Task: estimate the r²SCAN result for Ir3La2Ru in P6_3/mmc.
Answer: formation energy -0.61 eV per atom

Task: estimate the r²SCAN result for Nb2Pt6TaW3 in C2/m.
Answer: volume 15.7 Å³ per atom

Q: What does LDA give for the (110) surface of InGaNAs in Pmc21 (16.4 Å film)?
A: The theoretical smallest direct gap is 0.299 eV.

Q: What does HSE06 give for HfLi3AuHg in P3m1?
A: The formation energy is -0.25 eV per atom.

Q: What does r²SCAN give for a neutral Co self-interstitial in Co4O8Sr in R-3m (26-atom cell)?
A: The largest shift of a host atom is 0.374 Å.

Task: estimate the optPBE-vdW result for a sheet of MoReS3Se in Cm (1 layer).
Answer: theoretical band gap 0.00 eV

Q: What does vdW-DF3-opt2 give for Sn incorporated on the Ga sublattice (site 3 of 7) in Ga7P5Sb2 in Cm (1 in 21) (remark: doubtful: it includes the strain energy of another functional's geometry)?
A: The substitution energy is 1.20 eV.

Q: What does HSE06 give for Cr incorporated on the vanadium sublattice in tetragonal zircon BiO4V in I4_1/amd (1 in 6)?
A: The theoretical widest gap near the Fermi level is 2.066 eV, the theoretical gap between filled and empty levels is 2.066 eV, the net spin moment of the cell is 1 μB and the largest spin moment on one atom is 0.835 μB.

Q: What does r²SCAN+SOC give for a F6SrZn2(010) slab in C2/m (6.0 Å film)?
A: The electron affinity is 2.19 eV.

Q: What does SevenNet-l3i5 (machine-learned potential) give for Au incorporated on the Pt sublattice in Hf6PtSn in Pm-3 (1 in 4)?
A: The substitution energy is 1.08 eV.

Task: estimate the r²SCAN+rVV10 result for Pb incorporated on the In sublattice (site 2 of 7) in GaIn7S2Se6 in P3m1 (1 in 21).
Answer: substitution energy 1.47 eV

Task: estimate the PBEsol0 result for a neutral Zn vacancy in ZnGa2S2Te2 in P1 (35-atom cell) (remark: doubtful).
Answer: theoretical widest gap near the Fermi level 1.753 eV

Task: estimate the PBEsol result for an AlAs5BGa3(010) slab in Cm (5.8 Å film).
Answer: theoretical band gap 0.00 eV

Task: estimate the r²SCAN result for Co2LiZr2 in Immm.
Answer: density of states within about 0.4 eV of the Fermi level 0.779 states/eV per atom

Task: estimate the SevenNet-l3i5 (machine-learned potential) result for Cd incorporated on the Zn sublattice in Ag2O4SiZn in Pc (1 in 4).
Answer: substitution energy 0.87 eV

Q: What does HSE06+D3 give for a 2D sheet of Hf2S6Sn in P-31m (1 layer)?
A: The theoretical smallest direct gap is 2.189 eV and the hole mass (harmonic mean over directions) is 0.328 m_e.